DFT results

## ZrAuIn [P63/mmc]
rSCAN results
mean density of states in a window of roughly ±0.2 eV centred on EF: 0.341 states/eV per atom

## hexagonal yttrium oxide (Y3O) [P6322]
r²SCAN-L results
mean density of states in a window of roughly ±0.2 eV centred on EF: 1.290 states/eV per atom

## hexagonal vanadium nitride (V3N) [P6322], on the lattice of Fe3N
DFT-HSE06 results
mean density of states in a window of roughly ±0.2 eV centred on EF: 0.671 states/eV per atom

## orthorhombic Hf-Ti-In compound Hf3Ti2In [Cmmm], at 6 GPa
DFT-PBEsol results
mean density of states in a window of roughly ±0.2 eV centred on EF: 1.202 states/eV per atom

## rhombohedral Sc-Fe-Ir compound Sc2Fe3Ir [R-3m]
DFT-PBEsol results
mean density of states in a window of roughly ±0.2 eV centred on EF: 0.955 states/eV per atom
spin polarization near the Fermi level: -2.63 %
G_VRH: 69.94 GPa
polycrystalline Young's modulus (Hill): 181.8 GPa
C11: 232.4 GPa
C12: 94.32 GPa

## cubic Cu3AsS4 [P-43m], +1% uniaxial strain along [110]
WC results
mean density of states in a window of roughly ±0.2 eV centred on EF: 0.350 states/eV per atom

## NbTiN2 [Pmc21], on the lattice of NbMoN2
DFT-HSE06 results
mean density of states in a window of roughly ±0.2 eV centred on EF: 0.473 states/eV per atom

## MoGaO4 [Cmmm]
PBEsol+SOC results
mean density of states in a window of roughly ±0.2 eV centred on EF: 0.243 states/eV per atom